Formula & Symmetry & Case & Functional & Remark & Result \\
\hline
Al2Cu & I4/mcm & Re diffusion via vacancies, substitutional on the Al site, paired with V_Al & RPBE on r2SCAN geometries & the same calculation in r2SCAN missed its lab check & activation energy of diffusion at a fixed vacancy concentration 0.96 eV \\
overall reaction Ti(C6H6)2 (g) + SiH4 (g) → TiSi (s) + 2C6H6 (g) + 2H2 (g) & - & - & r2SCAN+rVV10//rev-vdW-DF2 & this method missed its lab check, putting depositions too far uphill & electronic reaction energy -1.61 eV; reaction free energy with each gas at 1 bar (200 °C) -2.74 eV; reaction free energy with each gas at 1 bar (300 °C) -2.97 eV; reaction free energy with each gas at 1 bar (400 °C) -3.20 eV \\
gas-phase reaction of Zr(N(CH3)2)4 with N2H4 to form Zr(N(CH3)2)3(NH2NH) and HN(CH3)2 & - & - & ωB97X-D3(BJ) & - & Zr-N distance (reacting bond in the first reactant) 2.05 Å; Zr-N Mayer bond order (reacting bond in the first reactant) 0.90; Hirshfeld charge on the Zr in the first reactant 0.67 e; H-N distance (reacting bond in the second reactant) 1.02 Å; H-N Mayer bond order (reacting bond in the second reactant) 0.99 \\
WS2 & - & recoiling W atom, 2H polytype, bonded to 6 S, 150-atom cell at 0 K, at r2SCAN+rVV10's lattice, kicked along [-1 0.5 0.5 0.29], 24° from pointing at a bonded neighbour, on a line that passes 1.0 Å from the S atom 2.2 Å ahead, one trajectory after a recoil of 20.6 eV & r2SCAN meta-GGA & not checked against measurements & potential energy over the perfect crystal's (at the trajectory's highest frame) 17.24 eV \\
interfacial O vacancy in the SiO2/Si(001) model 3 & - & 0.1 Å into the amorphous SiO2 from interface 1, total charge 0, reaction: Si-Si + NH3 → Si-NH2 + H-Si & RPBE + transition-state theory with a kT/h prefactor & one path at one site in one model; the bonds that change differ from those named; not checked against measurements & log10 of the zero-point-corrected forward rate per second (at 125 °C) -10.4; log10 of the zero-point-corrected forward rate per second (at 400 °C) -0.7; log10 of the zero-point-corrected reverse rate per second (at 125 °C) -12.7; log10 of the zero-point-corrected reverse rate per second (at 400 °C) -2.0 \\
fluorinated monoclinic HfO2(-111) with 18.3 × 10¹⁴ F atoms/cm² & - & one impact of a neutral 50 eV Ar atom, θ = 0°, impact point 0.1 Å from the topmost atom, F, trajectory 0.08 Å from F sitting 1.8 Å above the top and 0.69 Å from top-level Hf, T = 0 K, depth measured downward from the host's top atom, negative above it & r2SCAN molecular dynamics & one trajectory, not a mean & gain in potential energy (at 63.2 fs) 17.18 eV; gain in potential energy (at 104.9 fs) 20.33 eV; gain in potential energy (at 145.1 fs) 18.79 eV; gain in potential energy (at 187.1 fs) 18.32 eV; gain in potential energy (at 229.1 fs) 17.42 eV; gain in potential energy (at 523.1 fs) 12.75 eV \\
amorphous Ga-Zn-O with Ga:Zn = 1:5 & - & O atom (bonded to 2 Ga and 1 Zn; 3.20 Å from the defect) at an O vacancy holding two H (charge +2; as one H on metal and a hydroxyl; the missing O was bonded to 4 Zn; nearest metals Zn at 1.9 Å, Zn at 2.0 Å, Zn at 2.4 Å, Zn at 2.7 Å and Zn at 3.5 Å) & r2SCAN meta-GGA & such values missed their lab check; a learned potential made the glass & quadrupole coupling C_Q of ¹⁷O 4.42 MHz; field-gradient asymmetry η 0.68 \\
initially unpassivated aluminum (100) surface with bromine adsorbed to an areal density of 6.3 atoms/nm² & - & reaction HBr(g) → Br(surface) + 1/2 H2(g), 1.27 nm² supercell & RPBE//r2SCAN+rVV10 & r2SCAN+rVV10 missed its lab check; a rebuilt layer, which a real surface needn't reach & mean reaction energy (from zero up to this coverage) -1.09 eV \\
normal-density amorphous SiO2 generated by bond switching & - & reaction Si-O + HBr → Si-Br + H-O of one molecule with one Si-O bond, transition state of the reaction at one 1.64 Å bond chosen for a low-energy saddle point, where the Si under attack has 4 O neighbours and the leaving O has 2 Si, its other bond lying at 113° to this one & r2SCAN+rVV10 & the glass is a bond-switching model; the highest of 2 saddles & distance from the attacked Si to the leaving O 2.21 Å; distance from the attacked Si to the molecule's Br 2.33 Å; distance from the molecule's Br to the transferred H 2.34 Å; distance from the leaving O to the transferred H 0.97 Å \\
13.1 O atoms nm⁻² on initially bare Si0.5Ge0.5(100) with p(2×2) buckled dimers & - & reaction H2O(g) → O(surface) + H2(g), 1.23 nm² supercell & HSE06//r2SCAN+rVV10 & r2SCAN+rVV10 missed its lab check on metals; a rebuilt layer, which a real surface needn't reach; one random arrangement of the alloy & mean reaction energy (from zero up to this coverage) -1.40 eV \\
polar Pca2_1 Hf0.5Zr0.5O2(001) slab between two TiC(110) electrodes held at the same potential & - & 8 cation planes thick, ordered alloy, rock-salt TiC strained to fit the film, single domain, polarization counted from cubic fluorite, at the interface that the polarization points toward & r2SCAN+rVV10 & not checked against measurements; an electrode reconstructed; an interface reacted; the film reconstructed here & areal density of contacts from the film's Zr to the electrode's C 5.0 per nm²; shortest length of contacts from the film's Zr to the electrode's C 2.23 Å; mean length of contacts from the film's Zr to the electrode's C 2.29 Å; areal density of contacts from the film's Hf to the electrode's Ti 13.9 per nm²; shortest length of contacts from the film's Hf to the electrode's Ti 2.86 Å; mean length of contacts from the film's Hf to the electrode's Ti 3.22 Å \\
tetragonal TiBaO3 & P4mm & Ce at the Ba position & r2SCAN meta-GGA & the perfect host is probably unstable at 0 K & distance from the Ce atom to its nearest neighbour, O (charge +2) 2.26 Å; displacement of the Ce atom from the lattice site (charge +2) 0.50 Å; distance from the Ce atom to its nearest neighbour, O (charge +1) 2.51 Å; displacement of the Ce atom from the lattice site (charge +1) 0.22 Å \\